With r2SCAN, we obtain for orthorhombic Rh2IrGa4 [Cmmm] a real dielectric function ε1(633 nm) of 4.5 and an imaginary part of the dielectric function at 633 nm of 17.
With r2SCAN, we obtain for orthorhombic NiPd2Te2 [Ibam] a real dielectric function ε1(633 nm) of -4.8 and an imaginary part of the dielectric function at 633 nm of 18.
Calculations on hexagonal TbPdIn [P-62m] with r2SCAN yield a real dielectric function ε1(633 nm) of 1.1 and an imaginary part of the dielectric function at 633 nm of 16.
With r2SCAN, we obtain for V3S4 [C2/m] a real dielectric function ε1(633 nm) of 7.7 and an imaginary part of the dielectric function at 633 nm of 8.6.
Calculations on tetragonal ScNiC [P4_2/mmc] with r2SCAN yield a real dielectric function ε1(633 nm) of 2.3 and an imaginary part of the dielectric function at 633 nm of 13.
Calculations on rhombohedral Y2Ru3Pd [R-3m] with r2SCAN yield a real dielectric function ε1(633 nm) of -10 and an imaginary part of the dielectric function at 633 nm of 34.
With r2SCAN, we obtain for orthorhombic MnFe [Pmma] a real dielectric function ε1(633 nm) of 3.6 and an imaginary part of the dielectric function at 633 nm of 23.
With r2SCAN, we obtain for Mg8In2Ga [C2/m] a real dielectric function ε1(633 nm) of -34 and an imaginary part of the dielectric function at 633 nm of 17.
With r2SCAN, we obtain for La3TiP5 [P63/mcm] a real dielectric function ε1(633 nm) of 9.5 and an imaginary part of the dielectric function at 633 nm of 16.
With r2SCAN, we obtain for trigonal Mg6RhPd2 [P-3m1] a real dielectric function ε1(633 nm) of -8.1 and an imaginary part of the dielectric function at 633 nm of 12.
With r2SCAN, we obtain for orthorhombic MoPt2Ge2Si [Pmc2_1] a real dielectric function ε1(633 nm) of 11 and an imaginary part of the dielectric function at 633 nm of 19.
With r2SCAN, we obtain for tetragonal Y2IrAl4Ge2 [I4/mmm] a real dielectric function ε1(633 nm) of 5.8 and an imaginary part of the dielectric function at 633 nm of 14.